Simulation summary

## SnGePb [No. 156]
PET-OMat-S (machine-learned potential) results
single-crystal elastic constant C44: 12.04 GPa
polycrystalline Poisson's ratio ν (Hill average): 0.359
longitudinal wave velocity of the polycrystalline aggregate: 2.727 km s⁻¹
polycrystalline shear wave velocity: 1.279 km s⁻¹
Debye temperature from elastic constants: 131.8 K

## Cs3InCl6 [No. 148]
BLYP results
single-crystal elastic constant C44: 3.36 GPa
maximum zone-centre vibrational frequency of the computational cell: 235.8 cm-1
polycrystalline Poisson's ratio ν (Hill average): 0.346
longitudinal wave velocity of the polycrystalline aggregate: 2.297 km s⁻¹
polycrystalline shear wave velocity: 1.114 km s⁻¹
Debye temperature from elastic constants: 107.7 K

## RbLiCdO2 [No. 156]
MACE-MPA-0 (machine-learned potential) results
single-crystal elastic constant C44: 23.07 GPa
polycrystalline Poisson's ratio ν (Hill average): 0.283
longitudinal wave velocity of the polycrystalline aggregate: 4.139 km s⁻¹
polycrystalline shear wave velocity: 2.276 km s⁻¹
Debye temperature from elastic constants: 298.0 K

## Cs4SSe [No. 166]
PET-OMAD-S+D3(BJ) (machine-learned potential) results
single-crystal elastic constant C44: 4.44 GPa
polycrystalline Poisson's ratio ν (Hill average): 0.399
longitudinal wave velocity of the polycrystalline aggregate: 2.185 km s⁻¹
polycrystalline shear wave velocity: 0.896 km s⁻¹
Debye temperature from elastic constants: 86.63 K

## CaMg2Pd3 [No. 123]
MACE-MPA-0 (machine-learned potential) results
single-crystal elastic constant C44: 37.78 GPa
polycrystalline Poisson's ratio ν (Hill average): 0.339
longitudinal wave velocity of the polycrystalline aggregate: 4.106 km s⁻¹
polycrystalline shear wave velocity: 2.029 km s⁻¹
Debye temperature from elastic constants: 258.9 K

## Ti2Ta5Nb [I4/mmm]
PET-OMAD-S (machine-learned potential) results
single-crystal elastic constant C44: 28.58 GPa
polycrystalline Poisson's ratio ν (Hill average): 0.426
longitudinal wave velocity of the polycrystalline aggregate: 3.743 km s⁻¹
polycrystalline shear wave velocity: 1.342 km s⁻¹
Debye temperature from elastic constants: 175.6 K

## Ba4N2FBr [No. 166]
PET-MAD-S 1.6 (machine-learned potential) results
single-crystal elastic constant C44: 24.42 GPa
polycrystalline Poisson's ratio ν (Hill average): 0.273
longitudinal wave velocity of the polycrystalline aggregate: 3.735 km s⁻¹
polycrystalline shear wave velocity: 2.088 km s⁻¹
Debye temperature from elastic constants: 233.1 K

## MnCoSi4 [No. 123]
HSE06 hybrid DFT results
single-crystal elastic constant C44: 135.1 GPa
maximum atom-resolved spin moment: 0.925 Bohr magnetons